First-principles data

| Compound | Space group | System | Functional | Remark | Surface energy [J m⁻²] |
|---|---|---|---|---|---|
| indium(I) iodide (1 0 0) | Cmcm, No. 63 | 7.1 Å film | DFT-LDA | doubtful: it includes the strain energy of another functional's geometry | 0.26 |
| Fe3CoNi3 (1 0 0) | Imm2, No. 44 | 3.7 Å film | DFT (PBEsol) | - | 2.70 |
| Sr2FeH6 | Fm-3m | (111) surface, 8.6 Å film | SevenNet-l3i5 (machine-learned potential) | - | 0.25 |
| bismuth disulfide (0 0 1) | C2/m, No. 12 | 22.0 Å film | TPSS | doubtful: it includes the strain energy of another functional's geometry | 0.14 |
| wurtzite aluminum nitride (10-10) | P6_3mc, No. 186 | 13.5 Å film | r2SCAN+D3(BJ) | doubtful: it includes the strain energy of another functional's geometry | 2.65 |
| RuNiSi2 (0 1 0) | Pmn2_1, No. 31 | 10.9 Å film | DFT (PBE) | - | 2.66 |
| C54 titanium disilicide (0 1 0) | - | 8.2 Å film | PET-MAD-S 1.6 (machine-learned potential) | - | 2.04 |
| Ru2GeSi (1 0 0) | P2_1, No. 4 | 4.8 Å film | DFT (PBE) | doubtful: it includes the strain energy of another functional's geometry | 1.63 |
| AuCu2 | P-3m1 | (11-20) surface, 6.8 Å film | DFT-LDA | - | 1.60 |
| MgBC (11-20) | P-6m2, No. 187 | 7.1 Å film | PET-OMAD-S (machine-learned potential) | - | 1.69 |
| B20 manganese monosilicide (0 0 1) | P2_13, No. 198 | 6.7 Å film | DFT (PBE) | doubtful: it includes the strain energy of another functional's geometry | 2.08 |
| TiSnSe (11-20) | P3m1, No. 156 | 6.7 Å film | DFT (PBE) | doubtful: it includes the strain energy of another functional's geometry | 0.62 |
| fluorite-type Al2Cu (1 1 1) | - | 13.2 Å film | DFT-LDA | doubtful: it includes the strain energy of another functional's geometry | 1.42 |
| CrAu3 (1 1 1) | Pm-3m, No. 221 | 4.7 Å film | r2SCAN meta-GGA | doubtful: it includes the strain energy of another functional's geometry | 0.88 |
| WAs (1 1 0) | I4_1md, No. 109 | 7.1 Å film | DFT-LDA | - | 1.70 |
| chalcopyrite AIS (1 1 0) | - | 4.2 Å film | PET-OMat-S (machine-learned potential) | - | 0.28 |